First-principles data

Calculations on a Zn atom (bonded to 3 O and 1 H; to 4 O without the defect; 1.72 Å from the defect) at an O vacancy holding one H (charge -1; as H on metal; the missing O was bonded to 1 In and 2 Zn; nearest metals Zn at 1.9 Å, Zn at 1.9 Å, In at 2.5 Å, Zn at 3.0 Å and Ga at 3.1 Å) in amorphous oxide with a metal composition of In:Ga:Zn = 1:1:4 with HSE06 on r²SCAN geometries (remark: such values missed their lab check; a learned potential made the glass; metals trap two of the electrons, and in HSE06 such forms are almost never as stable as charge +1; includes a lasting rearrangement of the glass; the sign means little, as η is near 1) yield a C_Q(⁶⁷Zn) of 15.1 MHz.